{"compound": "α-cristobalite SiO2(101) with 4.9 single silanols per nm²", "system": "etch step (*O)3SiF + HCl(g) + NH3(g) → (*O)2SiClF + *OH + NH3(g) (HCl breaking the Si-O back bond, with NH3 as the proton's relay), 1.63 nm² cell", "method": "HSE06-D3(BJ)//r2SCAN+rVV10 with a ωB97M-V cluster correction", "remark": "not checked against measurements; a better way to the gas may need less; the product is barely a minimum", "desorption energy of the gas-phase product [eV]": 0.51}
{"compound": "Sn on the Ni site at the (011) twin boundary in MnP-type NiSi", "system": "1.51 at/nm² of solute", "method": "RPBE", "remark": "not checked against measurements", "E_seg at the most stable site vs. the same site type in bulk NiSi (negative if bound) [eV]": -0.82}
{"compound": "P at the Rh(111)/bcc Ta(110) coincidence interface", "system": "most open Rh lattice site, one substitutional solute per 0.75 nm² of interface, 6:5 surface-cell coincidence, 19.5° rotation between lattices, Ta strain -0.4% / -2.4%", "method": "r²SCAN", "remark": "not checked against measurements; an idealized interface, with no sites tried inside the Ta", "E_seg relative to a substitutional site in bulk Rh (negative if bound) [eV]": -0.53}
{"compound": "amorphous ternary oxide containing gallium and zinc in a mole ratio of 1 to 1", "system": "O atom (bonded to 2 Ga and 2 Zn; 2.96 Å from the defect) at an O vacancy holding one H (charge +1; as H on metal; the missing O was bonded to 2 Ga and 1 Zn; nearest metals Ga at 1.8 Å, Zn at 2.0 Å, Ga at 3.1 Å, Ga at 3.5 Å and Zn at 3.6 Å)", "method": "LAK on r2SCAN geometries", "remark": "such values missed their lab check; a learned potential made the glass", "¹⁷O quadrupole coupling C_Q (eQV_zz/h) [MHz]": -3.83}
{"compound": "reaction Rh(EtCp)(chd)* → Rh(chd)* + (EtCp)* on Rh(100)", "system": "chd: 1,3-cyclohexadiene", "method": "harmonic transition-state theory on optB88-vdW//rev-vdW-DF2", "remark": "the same calculation in rev-vdW-DF2 missed its lab check on barriers; the path may rise further; only an estimate, as no saddle converged", "decadic logarithm of the forward rate coefficient in s⁻¹ at 200 °C": 10.5, "decadic logarithm of the forward rate coefficient in s⁻¹ at 300 °C": 10.8, "decadic logarithm of the forward rate coefficient in s⁻¹ at 400 °C": 11.1, "300 °C reverse rate constant per site at unit coverages, log10(k/s⁻¹)": -13.5, "log10 of the reactive sticking coefficient at 300 °C": 0.0}
{"compound": "gaseous AlH(SH)", "system": "name: hydrido(sulfanyl)aluminium", "method": "binary-encounter-Bethe (BEB) theory on G0W0 levels//ωB97X-D3(BJ)", "remark": "this method missed its lab check", "peak value of the total electron ionisation cross-section Q_ion [Å²]": 8.51}
{"compound": "hydroxylated monoclinic ZrO2(-111), with 4.5 bridging OH per nm²", "system": "Cl atom (bonded to Si) of intact adsorbed SiHCl3, coverage 0.75 per nm²", "method": "r2SCAN+rVV10", "remark": "at best metastable, as a reacted form is lower; a bond of the surface opens", "interatomic distance between bonded Cl and Si atoms [Å]": 2.13, "vertical distance above the highest heavy atom of the adsorbate-free surface [Å]": 2.9}
{"compound": "3C-SiC", "space_group": "F-43m", "system": "Fe on Si's site, 3C polytype, charge -1, spin 5/2, about Td symmetry, nucleus: C with 4 Si at 1.87 to 1.89 Å, 4.77 Å from the atom with the most spin, mean of 12 alike", "method": "r2SCAN on HSE06 geometries", "N↑ − N↓ in the atom's Voronoi cell [electrons]": 0.017}